Formula  Symmetry  Method  Cell volume per atom [Å³/atom]
K2MgPuSe4  P2/m  r2SCAN+rVV10  27.5